Calculations on Fe on Si's site near the interface of pseudomorphic Si0.75Ge0.25 on Si(001) (2.1 Å from interface 1 on the Si<sub>0.75</sub>Ge<sub>0.25</sub> side, site with 4 Si neighbors) with hybrid DFT (HSE06) (remark: one site in one model) yield a net spin moment (charge state -2) of 4 μB, a length of the Fe atom's shortest bond, to Si (charge state -2) of 2.364 Å, an intrinsic atomic orbital (IAO) charge of the Fe atom (charge state -2) of 0.90 e and a largest Hirshfeld spin of one atom, on Fe (charge state -2) of 3.34 μB.
With rev-vdW-DF2, we obtain for the band of the rock of CH3 bonded to Si (the highest in wavenumber of 3 such; 3 modes per cell) at the reacting site before the step O-SiMe3* + SiH2(NEt2)2 → O-SiH2(NEt2)* + SiMe3(NEt2) (earlier: SiMe3(NMe2) binds at O-H and loses NMe2 as HNMe2) on (101) surface of α-cristobalite SiO<sub>2</sub> with 4.9 Q³ silanols/nm² (in-plane cell area of 1.6 nm²) (remark: such values missed their lab check in r2SCAN+rVV10) a harmonic wavenumber (intensity-weighted mean) of 841 cm-1.
With DFT (r2SCAN), we obtain for an O atom (bonded to 2 In and 1 Ga; 3.52 Å from the defect) at interstitial H (charge -1; as a hydroxyl; nearest metals Ga at 2.6 Å, In at 2.7 Å, In at 2.9 Å, In at 2.9 Å and Ga at 2.9 Å) in amorphous In-Ga mixed oxide with a molar In-to-Ga ratio of 1:1 (remark: not checked against measurements; a learned potential made the glass; metals trap two of the electrons, and in HSE06 such forms are almost never as stable as charge +1; without the cell's charged background, about 0.2 eV higher per unit of positive charge; with the core hole its sign may differ) an initial-state O 1s binding-energy shift (relative to its element's mean in the defect-free film) of -0.24 eV and an initial-state O 1s binding-energy shift (relative to the same atom without the defect) of 0.03 eV.
With PBEsol (partly with r²SCAN force constants) + T-matrix, we obtain for Fe<sub>i</sub> in zinc-blende Ge<sub>0.5</sub>Si<sub>0.5</sub> (F-43m) (chemically ordered model, uncharged defect, 2 unpaired e⁻) (remark: not checked against measurements; leaves out scattering by the defect's spin or reorientation; from a small supercell, whose images affect the defect strongly; the real, disordered material conducts heat much less well) a lowest resonant phonon-scattering frequency (sharp or broad, from the scattering phase shifts) of 4.4 THz.
Calculations on the etch step *Al + *OH + HCl(g) + H2O(g) → *Al-Cl + H2O(g) + H2O(g) (HCl turning OH into H2O, with H2O as the proton's relay) on hydroxyl-covered α-phase Al<sub>2</sub>O<sub>3</sub>(0001), terminal OH 5.1 nm⁻², bridging OH 5.1 nm⁻² (simulation cell of 1.37 nm²) with RPBE//r²SCAN+rVV10 (remark: not checked against measurements) yield a co-adsorption energy of both molecules before reaction (negative if bound) of -0.13 eV, a reaction energy (from the separated reactants to the separated products) of -0.19 eV, a reaction energy (from the separated reactants to the separated products, at the best site found) of -0.28 eV, a reaction energy (from the separated reactants to the adsorbed products, before desorption) of -0.85 eV and a desorption energy of both gaseous products of 0.66 eV.
With r²SCAN with a full core hole, we obtain for an O atom (neighbours Ga at 2.00 Å (which has 5 O), In at 2.08 Å (6 O), Ga at 2.14 Å (6 O), In at 2.19 Å (6 O)) in amorphous In-Ga mixed oxide with a molar In-to-Ga ratio of 2:1 (pristine, quenched model 2, 1 eV broadening, energies calibrated against the measured ZnO peak) (remark: not checked against measurements; a learned potential made the glass) a peak cross-section of the O K-edge absorption (1st of 2 peaks) of 1.12 Mb and a peak cross-section of the O K-edge absorption (2nd of 2 peaks) of 0.64 Mb.
With RPBE//r²SCAN+rVV10, we obtain for a neutral Te atom on Si's site in H-covered Si(001)-2×1, strained by +3.0% in its plane (2.51 nm² cell) (remark: r2SCAN+rVV10 missed its lab check) a segregation energy from the ninth atomic layer to the top atomic layer (negative if favourable) of 0.65 eV, a segregation energy from the ninth atomic layer to the second atomic layer (negative if favourable) of -0.46 eV, a segregation energy from the ninth atomic layer to the third atomic layer (between the dimer rows) (negative if favourable) of -0.16 eV, a segregation energy from the ninth atomic layer to the third atomic layer (under a dimer row) (negative if favourable) of 0.03 eV, a segregation energy from the ninth atomic layer to the fourth atomic layer (between the dimer rows) (negative if favourable) of -0.09 eV and a segregation energy from the ninth atomic layer to the fourth atomic layer (under a dimer row) (negative if favourable) of 0.16 eV.
With HISS, we obtain for an O vacancy near the a-Al<sub>2</sub>O<sub>3</sub>/ZnO(11-20) interface (3.5 Å from interface 2 on the amorphous Al<sub>2</sub>O<sub>3</sub> side, site bound to 3 Al, Fermi energy at the ZnO valence band edge, chemical potential from molecular O<sub>2</sub>) (remark: one site in one model; a nearby site is lower; a lower state of another sort isn't counted; not converged with the cell's size; a lower structure may be missing; not checked against measurements) a formation energy (charge +2) of -0.57 eV.
Calculations on the decomposition of surface-bound CH<sub>2</sub>CHC to surface-bound CHCHC and hydrogen adatom on Rh(100) with RPBE//rev-vdW-DF2 yield an activation barrier from the adsorbed reactant of 0.83 eV.
With RPBE on rescaled r²SCAN geometries, we obtain for the Si–O complex, with Si substituting for Al and O sitting off-center in the Ni vacancy, in NiAl (Pm-3m) (CsCl structure, 108-atom host supercell, relaxed distance 3.29 Å, ideal site distance 2.48 Å, no common host neighbors, O with 4 Al and 1 Ni neighbors) (remark: not checked against measurements; may include binding to the vacancy beside O) a binding energy (positive if they attract) of -0.011 eV.
Calculations on the reaction CoCp(CO)2* → Co(cyclo[CCHCHCHCH])(CO)2* + H* on Co/Si-terminated CoSi(100) precovered with 14.1 Si per nm² (1.56 nm² cell) with harmonic transition-state theory on r²SCAN+rVV10//rev-vdW-DF2 (remark: the same calculation in rev-vdW-DF2 missed its lab check on clean surfaces' barriers; the barrier may be too high, as the path starts above the reactants' lowest state; the surface itself rearranges; the slab's lower magnetic state isn't used; may be too fast, as any rise to the separated fragments isn't counted) yield a log10 of the reaction probability per collision from the gas (300 °C) of -4.8.
Calculations on Co on the Ru site at the coincidence interface between RuAl(110) and O-terminated α-quartz SiO<sub>2</sub>(0001) (area per solute 1.26 nm², supercell with 10:6 surface cells, rotation angle 0°, in-plane strains in SiO<sub>2</sub> of 1.1% and -1%) with DFT (r2SCAN) (remark: not checked against measurements; an idealized interface, with no sites tried inside the SiO2; the partner has distorted; the host has moments that may be an artifact; the interface was relaxed in a higher electronic state) yield a segregation energy from a substitutional site in bulk RuAl (negative if bound) (most stable site) of -1.05 eV.
With r²SCAN+rVV10, we obtain for a bilayer of HfSSe (Se-Hf-S from the bottom) on HfSe2 in AbC BcA stacking (sites lettered from the bottom, anions in capitals, strained to a common lattice) (remark: not checked against measurements) an energy relative to AbC AbC stacking of 22.54 meV per unit cell, an interlayer spacing between the facing atomic planes of 3.275 Å, an electrostatic potential step (vacuum above minus below) of 66.9 mV, an interlayer shear mode of rigid layers of 9.6 cm-1, an interlayer breathing mode of rigid layers of 26.4 cm-1 and an electron transfer from the lower layer to the upper of 0.12 ×10¹² cm⁻².
With PBE0-D3(BJ)/SMD//B3LYP-D4, we obtain for acid hydrolysis of the Si–O bond in the SiO<sub>2</sub> cluster model SiF<sub>3</sub>-OSi(OH)<sub>3</sub> by aqueous H<sub>3</sub>O⁺ (2 extra explicit H2O, [etchant] = 1 M, associative pathway) (remark: this method missed its lab check; in ωB97M-V/SMD it lies below a neighboring minimum, so is no barrier from that side; probably too high, as the hydronium must stay beside the bond) a Gibbs energy of the third transition state relative to the separated reactants (H transfer, 25 °C) of 63.2 kJ/mol and a Gibbs energy of the fourth transition state relative to the separated reactants (H transfer, 25 °C) of 66.6 kJ/mol.
With r²SCAN+rVV10, we obtain for the reaction AsH2C(CH3)3(g) + CH3* → AsHC(CH3)3* + CH4(g) (exchange with a surface group; the molecule's H atom bonds to the surface group's C atom, and the rest of the molecule stays on the surface) at a surface In atom on InAs (110) surface, otherwise clean (neighbouring As atom carrying H, lateral cell area 1.57 nm²) a zero-point correction to the activation barrier (from the adsorbed state) of -0.08 eV, a zero-point correction to the transition-state energy (relative to the separated reactants) of -0.06 eV, a zero-point correction to the adsorption energy before reaction of 0.01 eV and a zero-point correction to the reaction energy (from the separated reactants to the separated products) of 0.04 eV.
Calculations on C on O's site next to La on Zr's site in HfZrO4 (Pc) (polar orthorhombic phase, Hf and Zr in alternate (001) planes, charge 0, at a 3-fold site of O, C1 symmetry, local vibrational mode: the only one, mainly a stretch of O-C) with DFT (r2SCAN) yield a share of the mode's kinetic energy (on the defect's C) of 0.61 and a share of the mode's kinetic energy (on an O 1.44 Å from the defect's C) of 0.37.
Calculations on I-covered Si(111) at 7.8 I atoms/nm², starting from the clean (2×2) reconstruction with adatoms and rest atoms (surface area of 1.53 nm² per cell) with RPBE//r²SCAN+rVV10 (remark: a rebuilt layer, which a real surface needn't reach; r2SCAN+rVV10 missed its lab check on level shifts) yield a shift of the vacuum level from the unmodified surface (against the potential deep in the slab) of 0.19 eV.
With r²SCAN on r²SCAN+rVV10 geometries, we obtain for intact adsorbed pyridine on hexagonal La<sub>2</sub>O<sub>3</sub> with a bare (0001) surface (adsorbate coverage of 0.83 per nm²) a shift of the vacuum level by the adsorbate (relative to the adsorbate-free surface) of -0.46 eV.
Calculations on P diffusion along the Σ3(111)[1-10] symmetric tilt GB in bcc Mo with DFT (PBEsol) (remark: the same calculation in r2SCAN missed its lab check) yield an activation energy including any defect formation (along [1-10]) of 2.25 eV, an activation energy including any defect formation (along [11-2]) of 2.25 eV, an activation energy in the easiest direction minus the bulk's of -1.65 eV and an activation energy in the easiest direction minus the bulk's, plus the segregation energy of -3.24 eV.
With hybrid DFT (HSE06), we obtain for an O vacancy near the interface of SiO2 on Si(001) (model 3) (5.7 Å into the amorphous SiO2 from interface 1, total charge 0, reaction: Si-Si + NH3 → Si-NH2 + H-Si) (remark: one path at one site in one model; an end point may not be fully relaxed; may include a change elsewhere in the stack; not checked against measurements) an energy of the initial state relative to the neutral site alone and NH3 in the gas of -0.17 eV, an energy of the transition state relative to the neutral site alone and NH3 in the gas of 0.80 eV and an energy of the final state relative to the neutral site alone and NH3 in the gas of -1.40 eV.
With DFT (r2SCAN), we obtain for NbN (Fm-3m) (under uniaxial tension along [210], all other stress components relaxed) (remark: in r2SCAN the structure is unstable, or nearly so, even before it's strained) a true tensile stress (at 1% tensile strain) of 2.92 GPa, a true tensile stress (at 2.5% tensile strain) of 7.55 GPa, a true tensile stress (at 3.8% tensile strain) of 10.6 GPa, a true tensile stress (at 4.4% tensile strain) of 11.8 GPa, a true tensile stress (at 5% tensile strain) of 12.9 GPa and a true tensile stress (at 6.2% tensile strain) of 14.4 GPa.
With rev-vdW-DF2, we obtain for trimethylsilyl chloride on clean Nb(110) (coverage 0.81 × 10¹⁴ cm⁻², molecular state) (remark: at best metastable, as a reacted form is lower in r2SCAN+rVV10) a shortest bond from adsorbate Cl to surface Nb of 2.73 Å.
With PBEsol on r²SCAN geometries, we obtain for Fe on Si's site in TiSi2 (Cmcm) (the lowest of the inequivalent sites) (remark: not checked against measurements) a solution energy (against bulk Fe and bulk Si) of 0.81 eV.
Calculations on an O atom (bonded to 1 Si at 1.60 Å and 1 Ti at 1.82 Å with an angle of 155°; bonded to the added Ti; 3.8 Å into the amorphous SiO2 from the electrode's outer plane) at Ti on Si's site (2.6 Å into the amorphous SiO2 from the electrode's outer plane) in a stack of amorphous SiO2 between Ru(0001) electrodes with 1.1 more O per nm² with PBEsol ΔSCF on r²SCAN geometries (remark: atoms' shifts narrowly missed their lab check; one small model of the interface) yield a core-level O 1s binding-energy shift (relative to the same atom without the defect) of -1.30 eV, an initial-state part of the O 1s shift (relative to the same atom without the defect) of -0.39 eV and a final-state (screening) part of the O 1s shift (relative to the same atom without the defect) of -0.91 eV.
With r²SCAN-D4/SMD//B3LYP-D4, we obtain for In–P bond cleavage in In(OH)<sub>2</sub>(H<sub>2</sub>O)-PH<sub>2</sub> (a cluster model of InP) by H<sub>2</sub>SO<sub>4</sub> in aqueous solution (1 M pre-complexed etchant, +3 explicit H2O, new metal-ligand bond forms first) (remark: this method missed its lab check; the metal has fewer neighbors than in many solids, so may react far more easily than its film; the metal may hold too few waters; ωB97M-V's barriers on metals are below measured ones) a Gibbs energy barrier at 25 °C (largest rise from the reactants or any minimum reached first, even off the path) of 75.4 kJ/mol and a log10 of the Eyring rate per bond in s⁻¹ (25 °C, 1 mol/L of preassociated etchant) of -0.4.
With r²SCAN on HSE06 geometries, we obtain for Mo on Zr's site in monoclinic ZrO2 (P21/c) (charge -1, spin 3/2, about C1 symmetry, nucleus: O with 3 Zr at 2.13 to 2.26 Å and 1 Mo at 2.22 Å, 2.22 Å from the atom with the most spin) a quadrupole coupling eQVzz/h of ¹⁷O of -0.93 MHz and a net spin on the atom (in its Voronoi cell) of 0.064 electrons.
With RPBE, we obtain for Ti2AlC (P63/mmc) (MAX-phase structure, in shear on (10-10) along [-12-10], other stresses relaxed) a true shear stress (at 1.4% shear strain) of 1.62 GPa, a true shear stress (at 3.5% shear strain) of 4.04 GPa, a true shear stress (at 7% shear strain) of 7.95 GPa, a true shear stress (at 10.5% shear strain) of 11.6 GPa, a true shear stress (at 14% shear strain) of 14.7 GPa and a true shear stress (at 17.5% shear strain) of 17.0 GPa.
Calculations on a C<sub>N</sub>-Zr<sub>Al</sub> pair in wurtzite AlN (charge -1, spin 1/2, about Cs symmetry, nucleus: Al with 4 N at 1.86 to 1.91 Å, 3.01 Å from the atom with the most spin) with hybrid DFT (HSE06) (remark: the isotropic part lacks core polarization) yield a principal ²⁷Al hyperfine value (smallest in size) of 27.1 MHz, a principal ²⁷Al hyperfine value (middle in size) of 28.0 MHz and a principal ²⁷Al hyperfine value (largest in size) of 28.6 MHz.
With PBEsol + harmonic transition-state theory on rescaled r²SCAN geometries and vibrations, we obtain for a single S atom inserted into amorphous Ta<sub>2</sub>N (ensemble average over cells, tunneling effects ignored) (remark: not checked against measurements; a most stable site has a host atom moved to another place, and a lower one may have been missed; an unconverged hop may be higher; mostly host atoms move at a saddle, so the prefactor is poor; for H in metallic glasses such barriers are mostly above the measured ones; a learned potential made the glass; may be off by several orders of magnitude) a log10 of the diffusivity in m²/s (25 °C) of -70.4, a log10 of the diffusivity in m²/s (100 °C) of -57.6 and a log10 of the diffusivity in m²/s (400 °C) of -35.0.
Calculations on outward diffusive transport of B at the mixed Si–Ti termination of TiSi(210) (axes b < c < a, 1.0 B atoms/nm², from its most stable site 2.15 to 4.3 Å deep to that up to 2.15 Å deep) with rev-vdW-DF2 + harmonic transition-state theory (remark: not checked against measurements) yield a log10 of the rate constant in s⁻¹ (200 °C) of -6.7, a log10 of the rate constant in s⁻¹ (300 °C) of -3.3 and a log10 of the rate constant in s⁻¹ (400 °C) of -0.9.
With harmonic transition-state theory on r²SCAN+rVV10//rev-vdW-DF2, we obtain for Nb(CH<sub>3</sub>)<sub>3</sub>Cl<sub>2</sub>* + H* → Nb(CH<sub>3</sub>)<sub>3</sub>Cl* + HCl* on NbSi<sub>2</sub>(10-12) (Si termination, precovered with 9.8 H per nm²) (in-plane cell area 1.53 nm²) (remark: the same calculation in rev-vdW-DF2 missed its lab check on clean surfaces' barriers; the layer rearranges into a higher form than its reference, and a lower one may exist; the barrier may be too low, as DFT didn't follow the whole path; DFT didn't follow the whole path; may be too fast, as any rise to the separated fragments isn't counted) a log10 of the forward rate constant in s⁻¹ (200 °C, per site at unit coverages) of -5.0, a log10 of the forward rate constant in s⁻¹ (300 °C, per site at unit coverages) of -1.7 and a log10 of the forward rate constant in s⁻¹ (400 °C, per site at unit coverages) of 0.6.
With ωB97X-D3(BJ), we obtain for the transition state of the gas-phase ligand exchange MoO2(acac)2 + Al(CH3)3 → MoO2(acac)(CH3) + Al(acac)(CH3)2 (singlet path; acac: acetylacetonate) a Mo-O distance (breaking bond) of 1.96 Å, a Mo-O Mayer bond order (breaking bond) of 0.60, a Al-C distance (breaking bond) of 2.04 Å, a Al-C Mayer bond order (breaking bond) of 0.78, a Mo-C distance (forming bond) of 2.69 Å and a Mo-C Mayer bond order (forming bond) of 0.35.